{"formula": "CoLiAs", "sg": "P4/nmm", "xc": "r2SCAN", "permittivity at 633 nm (ε1)": 1.5}
{"formula": "PdAuTe4", "sg": "C2/m", "xc": "r2SCAN+rVV10", "quadrupole coupling size (Au) [MHz]": 178, "highest NQR line (Au) [MHz]": 89.3}
{"formula": "ZrY2O5", "sg": "Pnma", "xc": "r2SCAN", "hole polaron mass [m_e]": 2.7}
{"formula": "Rh4Ni3Si", "sg": "I4/mmm", "xc": "r2SCAN+SOC", "orbital moments (spins along c, Rh) [μB]": 0.008, "orbital moments (spins along a, Rh) [μB]": 0.016}
{"formula": "Ir2TiSc", "sg": "P4/mmm", "case": "193Ir Mössbauer resonance", "xc": "r2SCAN", "quadrupole splitting (Ir) [mm/s]": -1.86, "field gradient Vzz (Ir) [×10²¹ V/m²]": -10.6, "field gradient's asymmetry (Ir)": 0.93}
{"formula": "Co4YCaGe4", "sg": "P4/mmm", "xc": "r2SCAN", "best other order less best altermagnet [meV per magnetic atom]": 1.9}
{"formula": "AgPt2Pd", "sg": "R-3m", "xc": "r2SCAN+SOC", "orbital moments (spins along c, Pd) [μB]": 0.039, "orbital moments (spins along c, Pt) [μB]": 0.029, "orbital moments (spins along a, Pd) [μB]": 0.010, "orbital moments (spins along a, Pt) [μB]": 0.047}
{"formula": "2H-tungsten telluride", "sg": "P63/mmc", "case": "hydrogen in an interstitial position (H_i)", "xc": "HSE06", "transition level above valence band (+1/0) [eV]": 0.82, "transition level below conduction band (+1/0) [eV]": 0.42}
{"formula": "AlGaAs2(100) (P-4m2) [zincblende (110)]/gold(III) oxide (110) (Fdd2) stack", "xc": "r2SCAN+rVV10 with HSE06 band edges", "remark": "this method missed its lab check", "conduction offset (film less substrate) [eV]": 0.11}
{"formula": "Sb16Se21S3", "sg": "P-1", "xc": "r2SCAN+rVV10 and r2SCAN", "hole polaron mass [m_e]": 1.7}
{"formula": "beryllium sulfide (111)A (F-43m)/boron arsenide (111)B (F-43m) stack, fit 4", "xc": "r2SCAN+rVV10 with HSE06 band edges", "remark": "not checked against measurements", "conduction offset (film less substrate) [eV]": 0.37}
{"formula": "CuLa3SiSe7", "sg": "P63", "case": "conduction electrons", "xc": "r2SCAN+SOC", "Seebeck coefficient at 900 K (doping 1e+21 per cm³) [μV/K]": -63}
{"formula": "Ir3MgB2", "sg": "P6/mmm", "xc": "r2SCAN", "quadrupole coupling size (Ir) [MHz]": 248, "highest NQR line (Ir) [MHz]": 127, "field gradient Vzz (B) [×10²¹ V/m²]": 0.10, "quadrupole coupling size (B) [MHz]": 0.095, "highest NQR line (B) [MHz]": 0.048}
{"formula": "MnKH2Cl8", "sg": "P-1", "xc": "r2SCAN+U+rVV10", "hole mass within layers [m_e]": 6.3, "hole density of states mass [m_e]": 6.8, "effective density of valence states at 300 K [per cm³]": 4.4e+20, "distance to the next valence band of its spin [eV]": 0.02, "distance to the valence top of the other spin [eV]": 0.02}
{"formula": "Sc5IrGa4", "sg": "P4/mmm", "xc": "r2SCAN", "field gradient Vzz (Ir) [×10²¹ V/m²]": -6.59, "field gradient's asymmetry (Ir)": 0.00, "quadrupole coupling size (Ir) [MHz]": 130, "highest NQR line (Ir) [MHz]": 65.0}
{"formula": "Ag2S3", "sg": "Fdd2", "case": "hole carriers", "xc": "r2SCAN+SOC", "remark": "The undoped crystal's own electrons and holes change the coefficient by 10 μV/K or more up to 10¹⁸ per cm³ at 900 K, and the second set's often at heavier doping and lower temperature too. Those values hang on the gap, and on giving electrons and holes the same relaxation time. r2SCAN usually makes a gap too narrow. HSE06 gives these bands a gap of 1.71 eV", "Seebeck coefficient at 300 K (doping 1e+21 per cm³) [μV/K]": 22}